Simulation summary

Crystal	Space group	Case	Method	Remark	Result
ordered CsUO3Br0.5Cl0.5	Pm	-	PBEsol	doubtful	hole effective mass (harmonic mean over directions) 4.856 mₑ
Sr2PdAuIn4	Amm2	(010) surface, 11.4 Å film	WC	doubtful	DOS within ~0.2 eV of EF 0.573 states/eV per atom
Y3ScO	Pm-3m	neutral Sc(i) defect, relative to the pure elements, supercell of 35 atoms	PBEsol	-	formation energy 3.3 eV
Sr2Pt4Zn3Ga	C222	Au(Zn) defect (4-fold site), sublattice concentration 1/9	r2SCAN+SOC	-	DOS within ~0.4 eV of EF 0.309 states/eV per atom
Au3CuSn4	P-3m1	-	r2SCAN+SOC	-	DOS within ~0.4 eV of EF 0.340 states/eV per atom
Pt2AgSn4	R-3m	-	rev-vdW-DF2	-	DOS within ~0.4 eV of EF 0.359 states/eV per atom
Hf4NbC2N3	I4mm	(110) surface, 9.0 Å film	HSE06	-	electron work function 2.4 eV
Fe3Pt2Pd	P2/m	(001)-oriented surface, 6.5 Å thick film	PBEsol	-	magnetic moment 1.7 μB/atom
scandium monosilicide	Pnma	(001)-oriented surface, 7.9 Å thick film	WC	-	DOS within ~0.2 eV of EF 0.883 states/eV per atom
ordered Mg0.5Zn0.5S	P-4m2	As(S) defect, sublattice concentration 1/16	r2SCAN+D3(BJ)	-	total magnetic moment per cell 1 Bohr magnetons; largest atomic spin magnetic moment 0.376 Bohr magnetons
BaIn6AlGa	P4mm	-	HSE06	-	average volume per atom 27 Å3/atom
Mo3AsP2	R32	-	r2SCAN	-	ΔHf -0.5 eV per atom